Calculated properties

compound & space group & theory & energy distance of the closest Weyl or Dirac node from E$_{F}$ (HSE06) [eV] & Weyl node separation (nodes closest to E$_{F}$, HSE06) [Å⁻¹] & minimum bandgap over a sphere centred on the nearest Weyl or Dirac node, calculated with HSE06 [eV] & log₁₀ of the HSE06 free-electron density n (cm⁻³) at room temperature \\
\hline
PbSn3Se4 & Pm-3m & HSE06 with spin-orbit coupling & 0.02 & 0.00 & 0.010 & 19.2 \\